HSE06@PBE run on monoclinic Bi2Sb2Se3Te3 (Cm) finished: computed E_g = 0.50 eV